First-principles data

| crystal | space group | observed | method | result |
|---|---|---|---|---|
| trigonal ZrTa2C3 | P-3m1, no. 164 | - | r²SCAN | ρ_calc 11.59 g/cc; ΔE vs. competing phases -1 meV per atom; E_coh 8.24 eV/atom; DOS at the Fermi level 0.26 per eV per atom |
| trigonal Ta2Si3As | P3112, no. 151 | - | r²SCAN | ρ_calc 9.71 g/cc; ΔE vs. competing phases 170 meV per atom; E_coh 5.80 eV/atom; DOS at the Fermi level 0.26 per eV per atom |
| SrNd2Ga2O7 | Cmcm | - | r²SCAN | ρ_calc 6.95 g/cc; ΔE vs. competing phases 10 meV per atom |
| monoclinic KLiY2Ge2S6 | P21/m, no. 11 | - | r²SCAN+rVV10 | ρ_calc 3.28 g/cc; ΔE vs. competing phases 85 meV per atom; E_coh 4.64 eV/atom |
| hexagonal CsNbSe2 | P63/mmc, no. 194 | - | r²SCAN+rVV10 | ρ_calc 6.36 g/cc; ΔE vs. competing phases 114 meV per atom; E_coh 4.38 eV/atom |
| monoclinic Ac3BC2N | P2/m, no. 10 | - | r²SCAN | ρ_calc 8.70 g/cc; ΔE vs. competing phases 33 meV per atom; E_coh 5.83 eV/atom; DOS at the Fermi level 0.31 per eV per atom |
| tetragonal AcPd2As2 | I4/mmm, no. 139 | - | r²SCAN | ρ_calc 9.53 g/cc; ΔE vs. competing phases 36 meV per atom; E_coh 4.46 eV/atom; DOS at the Fermi level 0.30 per eV per atom |
| CuHgPS4 | Pna21 | - | r²SCAN | ρ_calc 4.70 g/cc; ΔE vs. competing phases 30 meV per atom; E_coh 3.06 eV/atom |
| HfAsS | P4/nmm | - | r²SCAN | ρ_calc 8.79 g/cc; ΔE vs. competing phases 210 meV per atom; E_coh 5.22 eV/atom; DOS at the Fermi level 0.36 per eV per atom |
| Mg3Hg2Se5 | I-4m2 | - | r²SCAN+rVV10 | ρ_calc 5.31 g/cc; ΔE vs. competing phases 32 meV per atom; E_coh 3.00 eV/atom |
| tetragonal W42Tc6Si11 | P4mm, no. 99 | - | r²SCAN | ρ_calc 15.98 g/cc; ΔE vs. competing phases 30 meV per atom; E_coh 7.31 eV/atom; DOS at the Fermi level 0.28 per eV per atom |
| monoclinic Co2SiP | P21/c, no. 14 | - | r²SCAN | ρ_calc 6.50 g/cc; ΔE vs. competing phases -12 meV per atom; E_coh 4.89 eV/atom; DOS at the Fermi level 0.17 per eV per atom |
| Zn2Be4SeS5 | P1 | - | r²SCAN+rVV10 | ρ_calc 3.44 g/cc; ΔE vs. competing phases 37 meV per atom; E_coh 4.17 eV/atom |
| rhombohedral LiLa3MgO6 | R-3c, no. 167 | - | r²SCAN | ρ_calc 6.09 g/cc; E_coh 6.20 eV/atom |
| monoclinic NaPd3AsP5 | C2/c, no. 15 | - | r²SCAN | ρ_calc 5.41 g/cc; ΔE vs. competing phases 27 meV per atom; E_coh 3.80 eV/atom |
| Fr2O | R-3m | - | r²SCAN+rVV10 | ρ_calc 7.40 g/cc; ΔE vs. competing phases -179 meV per atom |
| tetragonal Mo3GaSi5 | I4mm, no. 107 | - | r²SCAN | ρ_calc 6.72 g/cc; ΔE vs. competing phases 42 meV per atom; E_coh 5.16 eV/atom; DOS at the Fermi level 0.32 per eV per atom |
| monoclinic KAlHfSiN4 | P21/m, no. 11 | - | r²SCAN+rVV10 | ρ_calc 5.62 g/cc; ΔE vs. competing phases 123 meV per atom; E_coh 5.79 eV/atom |
| triclinic La16AgNi7O32 | P-1, no. 2 | - | r²SCAN+U | ρ_calc 6.92 g/cc |
| hexagonal Er2RhSi3 | P63/mmc, no. 194 | - | r²SCAN | ρ_calc 7.82 g/cc; ΔE vs. competing phases -35 meV per atom; DOS at the Fermi level 0.25 per eV per atom |
| tetragonal Li2PuGe2 | I4/mmm, no. 139 | - | r²SCAN | ρ_calc 6.97 g/cc; ΔE vs. competing phases 17 meV per atom; E_coh 3.35 eV/atom; DOS at the Fermi level 0.70 per eV per atom |
| TcAs23Te24Se24 | P1 | - | r²SCAN+rVV10 | ρ_calc 5.47 g/cc; ΔE vs. competing phases 59 meV per atom; E_coh 2.84 eV/atom; DOS at the Fermi level 0.00 per eV per atom |
| rhombohedral ScNbFeAl3 | R-3m, no. 166 | - | r²SCAN | ρ_calc 4.74 g/cc; ΔE vs. competing phases 20 meV per atom; E_coh 4.73 eV/atom; DOS at the Fermi level 0.56 per eV per atom |
| KOH | P21/c | KOH (P21/m): cohesive energy 980.82 kJ/mol (enthalpy of atomisation at 298.15 K); KOH (α, P21/m): density 2.12 g/cm³ (298 K) | r²SCAN | ρ_calc 2.29 g/cc; ΔE vs. competing phases -184 meV per atom; E_coh 3.45 eV/atom |
| Mg5Tl2In12Si5As4P20 | I-42m | - | r²SCAN | ρ_calc 4.25 g/cc; ΔE vs. competing phases 27 meV per atom; E_coh 3.39 eV/atom |
| wurtzite AlAs | P63mc | AlAs (F-43m): cohesive energy 3.78 eV per atom; AlAs (zincblende, F-43m): density 3.76 g/cm³ | r²SCAN+rVV10 | ρ_calc 3.72 g/cc; ΔE vs. competing phases 6 meV per atom; E_coh 4.00 eV/atom |
| rhombohedral Cs2CaHgF6 | R3, no. 146 | - | r²SCAN | ρ_calc 4.85 g/cc; ΔE vs. competing phases 72 meV per atom; E_coh 3.82 eV/atom |
| triclinic Sc7O6N2 | P-1, no. 2 | - | r²SCAN | ρ_calc 4.20 g/cc; ΔE vs. competing phases 29 meV per atom; E_coh 6.82 eV/atom; DOS at the Fermi level 0.25 per eV per atom |
| trigonal Pt8Sn | P-31m, no. 162 | - | r²SCAN | ρ_calc 19.72 g/cc; E_coh 5.57 eV/atom; DOS at the Fermi level 1.127 per eV per atom |
| cubic LuPd7 | Fm-3m, no. 225 | - | r²SCAN | ρ_calc 12.15 g/cc; ΔE vs. competing phases 6 meV per atom; E_coh 4.59 eV/atom; DOS at the Fermi level 0.91 per eV per atom |
| hexagonal ScNb3O6 | P63/mcm, no. 193 | - | PBEsol | ρ_calc 5.97 g/cc; ΔE vs. competing phases -80 meV per atom |
| 1T-palladium ditelluride | - | density 8.3 g/cm³ (Cd(OH)2 (C6) type, single crystal, X-ray density) | r²SCAN+D4 | ρ_calc 8.15 g/cc; ΔE vs. competing phases -52 meV per atom; DOS at the Fermi level 0.47 per eV per atom |